Simulation summary

A (110) film of YSi2 (about 8 Å thick, with Sc for the outermost Y) was studied in r2SCAN, where its work function Φ equals 4.02 eV.
The (110) surface of monoclinic FeAuSb₄ in #10 (d_slab = 12.5 Å) was studied in WC (remark: doubtful), where its work function Φ equals 4.64 eV.
Within HSE06, the (110) surface of tetragonal Ti₂RuNi₂Al₅ in #123 (d_slab = 4.1 Å) is found to have a work function Φ of 4.34 eV.
The (10-10) surface of Sc2Co3Al in P63/mmc (8.7 Å film) was studied in r2SCAN (remark: doubtful), where its work function Φ equals 3.51 eV.
The (100) surface of LaCuRhGe2 in I-4m2 (6.3 Å film) was studied in HSE06, where its work function Φ equals 3.65 eV.
Within PBEsol, the (11-20) surface of PdS in P63/mmc (5.4 Å film) is found to have a work function Φ of 5.22 eV.
The (110) surface of Ru2RhPt in P4mm (5.7 Å film) was studied in r2SCAN, where its work function Φ equals 5.04 eV.
Within BEEF-vdW, the (110) surface of tetragonal Zr₂N in #141 (d_slab = 7.9 Å) is found to have a work function Φ of 3.41 eV.
The (001) surface of tetragonal Ba₄InO in #88 (d_slab = 18.0 Å) was studied in mBEEF, where its work function Φ equals 2.11 eV.
Within r2SCAN, the (112̄0) surface of trigonal HfZrBiSb in #164 (d_slab = 6.2 Å) is found to have a work function Φ of 4.12 eV.
Within HSE06, the (100) surface of monoclinic Ca₃Cu₂Al₇ in #12 (d_slab = 4.5 Å) is found to have a work function Φ of 3.68 eV.
A (110) film of VPt3Zn2 (about 8 Å thick ({110} on the underlying tetragonal axes)) was studied in HSE06, where its work function Φ equals 4.75 eV.
The (110) surface of cubic TaMoNiAl in #216 (d_slab = 4.3 Å) was studied in r2SCAN+rVV10, where its work function Φ equals 4.49 eV.
The (100) surface of tetragonal Ni₇Ge₂Si in #139 (d_slab = 5.4 Å) was studied in r2SCAN+rVV10, where its work function Φ equals 4.68 eV.
The (001) surface of tetragonal CaMn₄Ge₆ in #121 (d_slab = 4.4 Å) was studied in HSEsol (remark: doubtful), where its work function Φ equals 4.42 eV.
The (100) surface of monoclinic CoAu₃Cu₂Sn₆ in #12 (d_slab = 13.0 Å) was studied in PBEsol, where its work function Φ equals 4.71 eV.
Within r2SCAN+D3(BJ)-ATM, the point defect Bi_Se in a sheet of ZrSeTe (1/12 substitution) (remark: doubtful) is found to have a work function Φ of 5.27 eV.
The (010) surface of orthorhombic BaIn₂Ga in #38 (d_slab = 10.1 Å) was studied in PBEsol, where its work function Φ equals 3.54 eV.
The (110) surface of tetragonal YbAu₂ in #139 (d_slab = 10.3 Å) was studied in PBEsol, where its work function Φ equals 3.56 eV.
Within r2SCAN, the (100) surface of IrRh2Zn in I4/mmm (7.6 Å film) is found to have a work function Φ of 5.03 eV.
The (110) surface of tetragonal ordered Hf₀.₂Ti₀.₈N in #139 (d_slab = 4.3 Å) was studied in PBEsol, where its work function Φ equals 2.66 eV.
The (101) surface of Z-phase NbCrN (d_slab = 11.1 Å) was studied in vdW-DF-cx, where its work function Φ equals 3.82 eV.
The (112̄0) surface of rhombohedral Ru₆Pt in #166 (d_slab = 6.7 Å) was studied in HSE06, where its work function Φ equals 4.52 eV.
Within PBEsol, the (112̄0) surface of trigonal Rh₂CoAl in #156 (d_slab = 6.7 Å) is found to have a work function Φ of 4.50 eV.